Simulation summary

PBEsol at r2SCAN's lattice gives C on O's site next to Ca on Zr's site in monoclinic ZrO2 [P21/c] (charge +4, at a 3-fold site of O, C1 symmetry) a mean distance from C to 3 O neighbours (for the defect's C) of 1.287 Å.